Simulation summary

crystal, system, functional, remark, result
"fluorinated monoclinic HfO2(-111), with 18.3 F per nm²", "surface Hf atom (bonded to 3 O and 4 F, and to O of the adsorbate; 2.1 Å below the adsorbate-free surface's top heavy atom) beside intact adsorbed hexafluoroacetylacetone (enol), coverage 0.76 per nm²", HSE06 ΔSCF on r2SCAN+rVV10 geometries, "its lab check passed, but had no case like this; the surface is metastable, as it has a lower form; its calibration, in a metal, may not carry over; a bond of the surface opens; less sure for a transition metal in a compound", "Hf 4f7/2 BE (vs. E_vac of the adsorbate-free surface, one-point calibration to experiment) 25.06 eV"
"hydroxylated α-cristobalite SiO2(101) (single silanols, 4.9 OH/nm²)", "Hf atom (in HHfI2S; bonded to S and 2 I, and to 2 O of the surface) of the adsorbed product of the step O-HfI3* + H2S → O-HfI2(SH)* + HI (earlier: HfI4 binds at O-H and loses I as HI), adsorption density 0.61 nm⁻²", r2SCAN ΔSCF on r2SCAN+rVV10 geometries, "its lab check passed, but had no case like this; its calibration, in a metal, may not carry over; the product may have lower forms; less sure for a transition metal in a compound", "Hf 4f7/2 BE (vs. E_vac of the adsorbate-free surface, one-point calibration to experiment) 22.73 eV"
clean Ru(0001), "Hf atom (in C10H10ClHf; bonded to 10 C and Cl, and to 3 Ru of the surface) of reacted HfCp2Cl2 (split into C10H10ClHf (on Ru) and Cl (on Ru)), adsorption density 0.99 nm⁻²", PBEsol ΔSCF on r2SCAN+rVV10 geometries, "its lab check passed, but had no case like this; its calibration, in a metal, may not carry over; other products may be lower; less sure for a transition metal in a compound", "Hf 4f7/2 BE (vs. EF, one-point calibration to experiment) 15.48 eV"